DFT results

compound  space group  case  functional  remark  result  measured
Ag$_{6}$CuNiIn$_{4}$ intermetallic  #8  -  HISS  doubtful  electronic density of states near the Fermi level (within about 0.4 eV) 0.226 states/eV per atom  -
rock-salt gallium(III) nitride  #225  under uniaxial strain of +1% in the [001] direction  DFT-r2SCAN  -  total energy per atom referenced to zero strain 0.725 meV atom⁻¹; tension-positive uniaxial stress 2.464 GPa  -
Sr4As2ClBr  P2/m  -1% biaxial strain in the (100) plane  DFT-PBEsol  doubtful  ε(0) 14.2  -
scandium lithium selenide ScLiSe$_{2}$  #164  -  vdW-DF3-opt2  -  computed min. direct gap 1.838 eV  -
C$_{2}$HgN$_{2}$S$_{2}$  #14  -  PBEsol+D3(BJ)+U  -  computed min. direct gap 2.429 eV  -
ordered Sn$_{0.5}$Si$_{0.5}$PbO$_{4}$  #12  -  DFT-PBEsol  doubtful: the gap is so narrow that the bands may be crossed or inverted  computed min. direct gap 0.443 eV  -
Cu$_{2}$HgGeTe$_{2}$SSe  #8  under uniaxial strain of +2.4% in the [001] direction  DFT-HSE06  doubtful  computed E$_{g}$ 0.50 eV  -
Nb3Mo5  Cmmm  -  DFT-PBEsol  without LO-TO splitting  highest phonon wavenumber at q = 0 (without LO–TO splitting) 264 1/cm  -
CsKNa2Te2  P4mm  -  r2SCAN+D3(BJ)  -  ε(0) 8.3  -
La2NiSi  R3m  -  LDA (VWN)  -  electronic density of states near the Fermi level (within about 0.2 eV) 0.806 states/eV per atom; mean magnitude of the group velocity on the Fermi surface 2.723 10⁵ m/s  -
cadmium lead selenide Cd$_{3}$PbSe$_{4}$  #160  in the unit cell of Cd$_{3}$HgSe$_{4}$  DFT-HSE06  without LO-TO splitting  highest phonon wavenumber at q = 0 (without LO–TO splitting) 213 1/cm  -
tungsten vanadium molybdenum carbide W$_{2}$VMoC$_{4}$  #160  -  WC  doubtful: it includes the strain energy of another functional's geometry  formation enthalpy -0.04 eV/atom  -
Ti$_{4}$MoRu$_{3}$ intermetallic  #123  -  SevenNet-l3i5 (machine-learned potential)  -  G$_{VRH}$ 58.84 GPa; E$_{VRH}$ 162.3 GPa; elastic stiffness c11 326.2 GPa; elastic stiffness c12 176.7 GPa; elastic stiffness c13 175.0 GPa; elastic stiffness c33 312.5 GPa  -
BiSbIn$_{2}$O$_{6}$  #31  -  DFT-HSE06  -  reciprocal of the direction-averaged inverse hole effective mass 3.244 m₀; mixing energy relative to BiInO$_{3}$ and SbInO$_{3}$ in the Pnma structure 7.313 meV atom⁻¹  -
Ga$_{2}$CS  #122  -2.4% equibiaxial strain in (100)  DFT-r2SCAN  -  computed E$_{g}$ 1.85 eV  -
calcium titanium boride CaTiB$_{4}$  #191  -  RPA@r2SCAN  -  formation enthalpy -0.58 eV/atom  -
ordered Sn$_{0.5}$Ge$_{0.5}$Se$_{0.75}$Te$_{0.25}$  #6  under uniaxial strain of +3% in the [010] direction  DD-RSH-CAM  -  computed min. direct gap 0.923 eV  -
double perovskite Sr2AlTaO6  Fm-3m  -  r2SCAN+D3(BJ)-ATM  -  lowest optical phonon frequency at Γ (imaginary shown as negative) 44.48 1/cm; mean electronic dielectric constant ε$_{∞}$ 4.018; mean long-wavelength refractive index 2.004; birefringence Δn (n$_{e}$ − n$_{o}$) 0.000  -
In$_{7}$Pb$_{2}$ intermetallic  #162  -  r2SCAN+SOC  -  electronic density of states near the Fermi level (within about 0.4 eV) 0.458 states/eV per atom  -
ZrGe$_{2}$C$_{3}$  #44  -  DFT-PBEsol  -  formation enthalpy 0.36 eV/atom  -
BeZnS2  I-42d  -  DFT-PBEsol  -  volume per atom 16.5 Å³ per atom  -
galena (PbS)  Fm-3m  +4.5% shear strain between [110] and [001]  DFT-HSE06  -  computed E$_{g}$ 0.47 eV  unstrained PbS (Fm-3m): band gap = 0.39 eV (300 K)
lithium tantalum telluride Li$_{3}$TaTe$_{4}$  #215  -  DFT-PBEsol  -  reciprocal of the direction-averaged inverse hole effective mass 1.129 m₀; G$_{VRH}$ 3.30 GPa; E$_{VRH}$ 8.68 GPa; elastic stiffness c11 20.54 GPa; elastic stiffness c12 1.54 GPa  -
AlPdBaSi₂  I-4m2  -  DFT-r2SCAN  -  ρ$_{0λ}$ along c 28.78 10⁻¹⁶ Ω m²  -